rhombohedral Pb3InPSe3 (No. 160) / rev-vdW-DF2 / magnetic moment 0.00 μB/atom
orthorhombic FrLaO2 (No. 33) / HSE / magnetic moment 0.00 μB/atom
orthorhombic Zr3Si (No. 62) / r²SCAN / magnetic moment 0.00 μB/atom
RbTaAs2 (I-42d) / r²SCAN / magnetic moment 0.00 μB/atom
monoclinic SrTeO3 (No. 11) / r²SCAN / magnetic moment 0.00 μB/atom
RaBaSb (I4/mmm) / r²SCAN+rVV10 / magnetic moment 0.00 μB/atom
NaCaP (P-62m) / r²SCAN+rVV10 / magnetic moment 0.00 μB/atom
alpha-SnS / HSE / magnetic moment 0.00 μB/atom
orthorhombic MgRuB2 (No. 62) / r²SCAN / magnetic moment 0.00 μB/atom
hexagonal Sr3NiGe5 (No. 189) / GGA-PBEsol / magnetic moment 0.00 μB/atom
tetragonal PdTeBr (No. 131) / r²SCAN+rVV10 / magnetic moment 0.00 μB/atom
Lu2GeC (P63/mmc) / r²SCAN+rVV10 / magnetic moment 0.00 μB/atom
cubic Cs2InCrBr6 (No. 225) / r²SCAN / magnetic moment 0.00 μB/atom
Ti2NbP2H2 (R-3m) / r²SCAN (remark: the magnetic order is undecided) / magnetic moment 0.08 μB/atom
monoclinic Na4SnO3 (No. 9) / r²SCAN+rVV10 / magnetic moment 0.00 μB/atom
PdPt2 (P63/mmc) / r²SCAN / magnetic moment 0.00 μB/atom
tetragonal K2Na2Ag2Se3 (No. 107) / HSE / magnetic moment 0.00 μB/atom
orthorhombic BiInMoO6 (No. 29) / r²SCAN / magnetic moment 0.00 μB/atom
monoclinic KSn2Se4 (No. 8) / r²SCAN+rVV10 / magnetic moment 0.00 μB/atom
tetragonal K2BaGa9 (No. 119) / GGA-PBEsol / magnetic moment 0.00 μB/atom
tetragonal KLi3Br4 (No. 121) / r²SCAN / magnetic moment 0.00 μB/atom
hexagonal Ra3Ba3Sb2N2 (No. 187) / r²SCAN+rVV10 / magnetic moment 0.00 μB/atom
CoZnSn2 (P-3m1) / r²SCAN / magnetic moment 0.00 μB/atom
cubic Y3Au3Bi2Sb2 (No. 199) / r²SCAN / magnetic moment 0.00 μB/atom
MgHfOs2 (Fm-3m) / GGA-PBEsol / magnetic moment 0.00 μB/atom
rhombohedral Pd3ZnSb8 (No. 148) / r²SCAN / magnetic moment 0.00 μB/atom
trigonal ZrVO3(PO4) (No. 147) / GGA-PBEsol / magnetic moment 0.00 μB/atom
cubic MnFe3N (No. 221) / r²SCAN / magnetic moment 2.32 μB/atom
BaCd2Bi2 (I4/mmm) / r²SCAN+rVV10 / magnetic moment 0.00 μB/atom
tetragonal YCo2B2C (No. 139) / r²SCAN / magnetic moment 0.00 μB/atom
orthorhombic BaCaF4 (No. 36) / r²SCAN / magnetic moment 0.00 μB/atom
tetragonal LaAgMo2O8 (No. 82) / r²SCAN / magnetic moment 0.00 μB/atom